Simulation summary

Task: estimate the ωB97M-V//ωB97X-D3(BJ) result for gaseous In(NMe2)2⁺ (singlet, cation of: bis(dimethylamido)indium) (remark: a ground state's spin is unsure).
Answer: electronic energy of the triplet state with respect to the singlet state 0.20 eV

Q: What does B2GP-PLYP-D3(BJ)//ωB97X-D3(BJ) give for gaseous Rh(CO)(PMe3)⁺ (singlet, cation of: carbonyl(trimethylphosphine)rhodium)?
A: The electronic energy of the triplet state with respect to the singlet state is 0.80 eV.

Task: estimate the ωB97M-V//ωB97X-D3(BJ) result for gaseous ReMe4⁻ (singlet, anion of: tetramethylrhenium).
Answer: electronic energy of the triplet state with respect to the singlet state 0.28 eV

Q: What does ωB97M-V//ωB97X-D3(BJ) give for gaseous Ir(NMe2)2⁻ (singlet, anion of: bis(dimethylamido)iridium)?
A: The electronic energy of the triplet state with respect to the singlet state is 0.33 eV.

Task: estimate the PBE0-D3(BJ)//ωB97X-D3(BJ) result for gaseous Pt(MeCp)Me (name: methyl(methylcyclopentadienyl)platinum) (remark: a ground state's spin is unsure).
Answer: electronic energy of the triplet state with respect to the singlet state 0.16 eV

Task: estimate the PBE0-D3(BJ)//ωB97X-D3(BJ) result for gaseous ZrCl2(OMe)⁻ (singlet, anion of: dichloro(methoxo)zirconium).
Answer: electronic energy of the triplet state with respect to the singlet state 0.09 eV

Q: What does B2GP-PLYP-D3(BJ)//ωB97X-D3(BJ) give for gaseous ReO2Me (name: methyldioxorhenium)?
A: The electronic energy of the triplet state with respect to the singlet state is 0.26 eV.

Task: estimate the ωB97M-V//ωB97X-D3(BJ) result for gaseous RhCl4⁺ (singlet, cation of: rhodium tetrachloride).
Answer: electronic energy of the triplet state with respect to the singlet state 0.52 eV

Task: estimate the PBE0-D3(BJ)//ωB97X-D3(BJ) result for gaseous LaMe2⁻ (singlet, anion of: dimethyllanthanum).
Answer: electronic energy of the triplet state with respect to the singlet state 0.23 eV

Task: estimate the PBE0-D3(BJ)//ωB97X-D3(BJ) result for gaseous MoCl4I⁺ (singlet, cation of: tetrachloroiodomolybdenum) (remark: a ground state's spin is unsure).
Answer: electronic energy of the triplet state with respect to the singlet state 0.24 eV

Task: estimate the ωB97M-V//ωB97X-D3(BJ) result for gaseous Nb(NtBu)F2⁻ (singlet, anion of: (tert-butylimido)difluoroniobium).
Answer: electronic energy of the triplet state with respect to the singlet state 0.31 eV

Q: What does r²SCAN-D4//ωB97X-D3(BJ) give for gaseous WO(NMe2)⁺ (singlet, cation of: (dimethylamido)oxotungsten) (remark: a ground state's spin is unsure)?
A: The electronic energy of the triplet state with respect to the singlet state is -0.08 eV.

Task: estimate the r²SCAN-D4//ωB97X-D3(BJ) result for gaseous RhI4⁻ (singlet, anion of: rhodium tetraiodide) (remark: a ground state's spin is unsure).
Answer: electronic energy of the triplet state with respect to the singlet state -0.20 eV

Q: What does PBE0-D3(BJ)//ωB97X-D3(BJ) give for gaseous MnMe(CO)3 (name: tricarbonyl(methyl)manganese) (remark: a ground state's spin is unsure)?
A: The electronic energy of the triplet state with respect to the singlet state is -0.04 eV and the electronic energy of the quintet relative to the singlet is 0.21 eV.

Task: estimate the B2GP-PLYP-D3(BJ)//ωB97X-D3(BJ) result for gaseous Co(SiH3)(CO)3 (name: tricarbonyl(silyl)cobalt).
Answer: electronic energy of the triplet state with respect to the singlet state 2.28 eV

Task: estimate the PBE0-D3(BJ)//ωB97X-D3(BJ) result for gaseous MoO2(OH)⁻ (singlet, anion of: hydroxodioxomolybdenum).
Answer: electronic energy of the triplet state with respect to the singlet state 0.10 eV

Q: What does B2GP-PLYP-D3(BJ)//ωB97X-D3(BJ) give for gaseous Mo(C4H6)(CO) (name: (butadiene)(carbonyl)molybdenum)?
A: The electronic energy of the triplet state with respect to the singlet state is 0.41 eV.

Task: estimate the r²SCAN-D4//ωB97X-D3(BJ) result for gaseous ZrCpMe2⁻ (singlet, anion of: (cyclopentadienyl)dimethylzirconium) (remark: a ground state's spin is unsure).
Answer: electronic energy of the triplet state with respect to the singlet state -0.16 eV

Q: What does ωB97M-V//ωB97X-D3(BJ) give for gaseous Ni(dmap)2 (name: bis(1-dimethylamino-2-propoxo)nickel)?
A: The electronic energy of the triplet state with respect to the singlet state is 0.16 eV.

Task: estimate the B2GP-PLYP-D3(BJ)//ωB97X-D3(BJ) result for gaseous WMe5⁺ (singlet, cation of: pentamethyltungsten).
Answer: electronic energy of the triplet state with respect to the singlet state 0.72 eV

Q: What does PBE0-D3(BJ)//ωB97X-D3(BJ) give for gaseous MoCl5(SMe2)⁺ (singlet, cation of: pentachloro(dimethyl sulfide)molybdenum) (remark: a ground state's spin is unsure)?
A: The electronic energy of the triplet state with respect to the singlet state is 0.20 eV.

Q: What does r²SCAN-D4//ωB97X-D3(BJ) give for gaseous RhClBr2 (name: dibromochlororhodium) (remark: a ground state's spin is unsure)?
A: The electronic energy of the triplet state with respect to the singlet state is -0.22 eV and the electronic energy of the quintet relative to the singlet is -0.05 eV.

Q: What does PBE0-D3(BJ)//ωB97X-D3(BJ) give for gaseous Hf(MeCp)(NMe2)2⁻ (singlet, anion of: bis(dimethylamido)(methylcyclopentadienyl)hafnium) (remark: more diffuse functions might bind the anion more)?
A: The electronic energy of the triplet state with respect to the singlet state is 0.27 eV.

Task: estimate the B2GP-PLYP-D3(BJ)//ωB97X-D3(BJ) result for gaseous HfCl2I⁻ (singlet, anion of: dichloroiodohafnium).
Answer: electronic energy of the triplet state with respect to the singlet state 0.36 eV